When Hf(NMe2)4 adsorbed on hydroxylated MgO(111), with 13.1 bridging OH per nm² (coverage 1.09 per nm², intact) is calculated with r2SCAN+rVV10, the d_min(Hf_ads-O_surf) is 2.37 Å, the shortest H···N hydrogen-bond distance (surface O-H donor) is 1.89 Å and the largest Hf-N bond length change upon adsorption is 0.071 Å.